Computed values

hybrid DFT (HSE06) gives a Ge atom (bonded to 3 Si at 2.40 to 2.48 Å; 2.0 Å from the defect's centre; 7.4 Å into the Si0.75Ge0.25 from the Si0.75Ge0.25/SiO2 interface at the channel's lower face) at a Si vacancy (charge -1; spin moment 1 μB; 7.3 Å into the Si0.75Ge0.25 from the Si0.75Ge0.25/SiO2 interface at the channel's upper face) in a stack of Si0.75Ge0.25(001) channel strained to Si with HfO2/SiO2 as gate dielectric (remark: one small model of the interface; the alloy is an ordered stand-in) a net charge on Ge from ground-state IAO population analysis of -0.23 e.